Computed values

SevenNet-l3i5 (machine-learned potential) gives Ga$_{2}$GeO$_{5}$ in Cmcm a mean atomic volume of 11.2 Å3/atom. PBEsol predicts that MnCo5Zn2 in I4/mmm (remark: without LO-TO splitting) has a highest optical phonon frequency at Γ of 286 cm⁻¹. HSE06 predicts that the point defect $\mathrm{V_{Sr}}^{×}$ in MgPSr$_{3}$ in Pm$\bar{3}$m (40-atom cell) has a DOS near E$_{F}$ (about ±0.4 eV) of 0.685 states/eV per atom. HSE06 gives beta-GaN a computed bandgap energy of 2.99 eV. In the lab, it shows a band gap of 3.23 eV (zincblende, direct, modulated photoreflectance). PBEsol gives the point defect $\mathrm{V_{F}}^{×}$ (site 1 of 2) in AsF$_{6}$H$_{2}$LiO in Imma (44-atom cell, from the pure elements) a formation energy E$_{f}$ of 3.88 eV. r2SCAN+rVV10 gives the point defect $\mathrm{V_{Na}}^{×}$ (site 2 of 2) in AgI$_{5}$Na$_{4}$ in R$\bar{3}$m (30-atom cell, from the pure elements) (remark: doubtful: it includes the strain energy of another functional's geometry) a formation energy E$_{f}$ of 3.61 eV. r2SCAN predicts that Ni2PdAu3Zn6 in I4mm has a DOS near E$_{F}$ (about ±0.4 eV) of 0.351 states/eV per atom and an excess enthalpy over a mechanical mixture of P4/mmm NiAu$_{2}$Zn$_{3}$ and P4/mmm NiPd$_{2}$Zn$_{3}$ of -0.113 meV per atom. LDA gives the point defect $\mathrm{Sb_{Cu}}$ in Cu$_{2}$SiTe$_{4}$ in P$\bar{4}$2m (1 in 8) a DOS near E$_{F}$ (about ±0.4 eV) of 0.557 states/eV per atom. r2SCAN+SOC gives the point defect $\mathrm{Mo_{Ca}}$ in Ca$_{2}$O$_{4}$Sn in Pbam (1 in 8) (remark: doubtful: the moment doesn't fit the electron count, so bands are partly filled on this k-mesh) a computed maximum gap around the Fermi energy of 1.957 eV and a computed ε(lowest unoccupied) − ε(highest occupied) of 0.000 eV. As measured, undoped Ca2O4Sn (Pbam) has a band gap of 5.05 eV. PBEsol predicts that Co3PtCu3 in R3m has a net magnetization of 0.72 μB/atom. r2SCAN+SOC predicts that the point defect $\mathrm{Re_{W}}$ in C$_{4}$Ti$_{3}$W in I4/mmm (1 in 4) has a DOS near E$_{F}$ (about ±0.4 eV) of 0.273 states/eV per atom. MS0 gives the point defect $\mathrm{B_{i}}^{×}$ in AgCu$_{6}$Ni in Pm (32-atom cell, from the pure elements) (remark: doubtful: it includes the strain energy of another functional's geometry) a formation energy E$_{f}$ of 0.94 eV.